r2SCAN+rVV10 gives fcc Ag(111) on top of hexagonal Ta₅N₆(0001) a work of separation per unit area of 2.25 J/m², a shortest interfacial contact distance of 2.89 Å and a V_CPD of 0.428 eV. r2SCAN meta-GGA predicts that Ba3O (Cmme) has a crystallographic density Dx of 3.20 g/cm3, an energy above the convex hull of competing phases of 19 meV per atom, a cohesive energy of 3.61 eV/atom and a total DOS at the Fermi energy of 0.82 per eV per atom. r2SCAN+rVV10 predicts that Pm-3m NdHg(100) on I-42d CdSiAs2(101) has a shortest interfacial contact distance of 2.64 Å and an interface dipole of -0.853 eV. an optimally tuned hybrid (PBE-based) gives lead aluminate (Ama2, no. 40) a tuned percentage of short-range HF exchange of 31.3 % and a spatial spread of the Wannier orbital on which the hybrid functional is tuned of 1.38 Å². r2SCAN+rVV10 predicts that β′-NbRu(110) on top of tetragonal YSi₂(103) has a work of separation per unit area of 3.43 J/m², a shortest interfacial contact distance of 2.30 Å and a V_CPD of 0.220 eV. r2SCAN+rVV10 with HSE06 band edges predicts that the rock-salt NdN(100)/cubic BaSnO₃(100) heterointerface (remark: 4f levels left out) has a valence band offset ΔEv (positive if lower in BaSnO₃) of 2.06 eV and a conduction band offset ΔEc (positive if lower in BaSnO₃) of -0.0262 eV. r2SCAN+rVV10 gives rhombohedral Bi₂Se₃(0001) on top of monoclinic Te₂O₅(001) a work of separation per unit area of 0.222 J/m², a shortest interfacial contact distance of 3.01 Å and an interface dipole of -0.155 eV. r2SCAN+rVV10 with HSE06 band edges gives a Pt(111) coating on β-YF3-type YF₃(111) a ΦBn of 5.26 eV.